First-principles data

crystal; symmetry; method; AMSET carrier mobility at a p-type doping level of 10¹⁹ cm⁻³ and T = 300 K [cm2/V·s]
ZnGeAsP; I212121; AMSET without the carriers' screening of phonons (r2SCAN's bands fitted to HSE06's, with spin-orbit coupling); 155